DFT results

With HSE06, we obtain for CsK2Sb (Fm-3m) a net spin moment of 0.00 μB per atom. With r2SCAN, we obtain for cubic PtGe2 (platinum digermanide) (Fm-3m) a net spin moment of 0.00 μB per atom.